{"formula": "Ca2PbZr3O9", "sg": "Pnma", "case": "temperature: 300", "xc": "r2SCAN", "r2SCAN Boltzmann-transport lattice thermal conductivity κl along the best-conducting direction at 300 K [W m-1 K-1]": 1.88, "average LTC at 300 K excluding isotope scattering, from r2SCAN Boltzmann transport calculations [W m-1 K-1]": 1.70, "four-phonon contribution to the total scattering rate of heat-carrying phonons at 300 K (BTE, r2SCAN) [%]": 17.7, "thermal-conductivity-weighted median phonon mean free path at 300 K from r2SCAN BTE calculations [nm]": 6.0, "lattice thermal conductivity κa at 300 K from r2SCAN BTE calculations [W m-1 K-1]": 1.60, "κL along b at 300 K (r2SCAN, phonon BTE) [W m-1 K-1]": 1.57}
{"formula": "BeLiP", "sg": "P6₃mc", "case": "temperature: 300, grain: 20", "xc": "r²SCAN+rVV10", "r2SCAN Boltzmann-transport lattice thermal conductivity κl along the best-conducting direction at 300 K [W m-1 K-1]": 12.41, "average LTC at 300 K excluding isotope scattering, from r2SCAN Boltzmann transport calculations [W m-1 K-1]": 12.46, "four-phonon contribution to the total scattering rate of heat-carrying phonons at 300 K (BTE, r2SCAN) [%]": 7.4, "thermal-conductivity-weighted median phonon mean free path at 300 K from r2SCAN BTE calculations [nm]": 20.7, "lattice thermal conductivity κa at 300 K from r2SCAN BTE calculations [W m-1 K-1]": 12.41, "κL along b at 300 K (r2SCAN, phonon BTE) [W m-1 K-1]": 12.41}
{"formula": "Ba4CaCo2N4", "sg": "P21/c", "case": "temperature: 300", "xc": "r2SCAN", "remark": "without scattering by spins", "r2SCAN Boltzmann-transport lattice thermal conductivity κl along the best-conducting direction at 300 K [W m-1 K-1]": 1.39, "average LTC at 300 K excluding isotope scattering, from r2SCAN Boltzmann transport calculations [W m-1 K-1]": 1.17, "lattice thermal conductivity κa at 300 K from r2SCAN BTE calculations [W m-1 K-1]": 1.13, "κL along b at 300 K (r2SCAN, phonon BTE) [W m-1 K-1]": 1.01, "κL along c at 300 K (r2SCAN-BTE) [W m-1 K-1]": 1.38}
{"formula": "Zr₂La₂O₅S₂", "sg": "I4/mmm", "case": "temperature: 300", "xc": "r2SCAN", "r2SCAN Boltzmann-transport lattice thermal conductivity κl along the best-conducting direction at 300 K [W m-1 K-1]": 9.45, "average LTC at 300 K excluding isotope scattering, from r2SCAN Boltzmann transport calculations [W m-1 K-1]": 7.70, "four-phonon contribution to the total scattering rate of heat-carrying phonons at 300 K (BTE, r2SCAN) [%]": 5.0, "thermal-conductivity-weighted median phonon mean free path at 300 K from r2SCAN BTE calculations [nm]": 56.6, "lattice thermal conductivity κa at 300 K from r2SCAN BTE calculations [W m-1 K-1]": 9.45, "κL along b at 300 K (r2SCAN, phonon BTE) [W m-1 K-1]": 9.45}